DFT results

Task: estimate the r²SCAN result for the (100) surface of K<sub>2</sub>Hf<sub>3</sub>O<sub>6</sub>(O<sub>2</sub>) (P2<sub>1</sub>/m).
Answer: IP 3.83 eV

Task: estimate the r²SCAN result for the (001) surface of Zn3BeAl8O16 (P-4m2).
Answer: IP 6.30 eV

Task: estimate the r²SCAN result for Na<sub>4</sub>Ba<sub>3</sub>Ge<sub>2</sub>N<sub>6</sub>(001) (C2/m).
Answer: IP 1.36 eV

Task: estimate the r²SCAN result for CuAl<sub>3</sub>Sb<sub>2</sub>Te<sub>2</sub>(010) (Pmc2<sub>1</sub>).
Answer: IP 4.91 eV

Task: estimate the r²SCAN result for BaGeO<sub>3</sub>(11-20) (P6<sub>3</sub>cm).
Answer: IP 4.42 eV

Q: What does r²SCAN give for the (010) surface of Cs3Bi2V3O12 (Cc)?
A: The IP is 5.25 eV.

Task: estimate the r2SCAN+rVV10 result for the (010) surface of PoSe3 (Cmcm).
Answer: IP 4.65 eV

Q: What does r²SCAN give for the (100) surface of CdBe5Se6 (P21)?
A: The IP is 6.25 eV.